Simulation summary

## NbW2Mo3 (space group Cmmm), neutral Mo-on-W antisite, 36-atom cell
DFT-PBEsol results
density of states within about 0.4 eV of the Fermi energy: 0.498 states/eV per atom

## Mg3LaY2Ir3(010) slab (space group Amm2, No. 38), 18.8 Å thick layer
r2SCAN+SOC results
density of states within about 0.2 eV of the Fermi energy: 0.435 states/eV per atom

## Mg2CdHgTe4 (space group P3m1), (11-20) surface, 11.4 Å film
DFT-HSE06 results
average distance from each atom to its closest neighbor: 2.770 angstrom
slab thickness between the outermost nuclei: 9.672 angstrom
minimum interatomic distance: 2.707 angstrom

## Rb3KAg2P2 (space group Pm, No. 6), point defect v_K^{×}, 32-site supercell, all Δμ = 0 relative to the elemental phases
MACE-MPA-0+D3(BJ) (machine-learned potential) results
E_form: 0.93 eV

## TiCoSn(100) slab (space group Pnma, No. 62), 12.4 Å thick layer
DFT-r2SCAN results
surface energy: 1.66 J m⁻²

## SrHf2N3 (space group Immm, No. 71), point defect v_N^{×} (4-fold site), 30-site supercell, all Δμ = 0 relative to the elemental phases
rev-vdW-DF2 results
remark: doubtful: it includes the strain energy of another functional's geometry
E_form: 4.46 eV

## BaIr2Sn2 (space group Cmme, No. 67), point defect Ge_Sn (4-fold site), 1 out of 12
AM05 results
remark: doubtful: it includes the strain energy of another functional's geometry
substitution energy: -0.01 eV

## Ni5Ga2Si (space group I4/mmm, No. 139), point defect Si_Ni^{×} (next to 8 Ni and 4 Si), 32-atom host supercell
DFT-r2SCAN results
remark: doubtful: the average over energy may be far from the value at the Fermi level itself, and can even change the other way
density of states within about 0.4 eV of the Fermi energy: 0.513 states/eV per atom

## Zr2CoGe(001) slab (space group P21/m, No. 11), 13.7 Å thick layer
DFT-PBEsol results
surface energy: 1.88 J m⁻²

## Lu5Si3 (space group P63/mcm), neutral Lu vacancy (8-fold site), 32-atom cell
DFT-r2SCAN results
average displacement of first-nearest-neighbor atoms away from the defect site: 0.010 angstrom
maximum host-atom displacement: 0.186 angstrom

## Zr4AuGe (space group P4/mcc), (101) surface, 8.4 Å film
DFT-r2SCAN results
surface energy: 1.71 J m⁻²

## YAgSe2(100) slab (space group P-421m, No. 113), 9.9 Å thick layer
DFT-HSE06 results
calculated VBM–CBM gap: 2.39 eV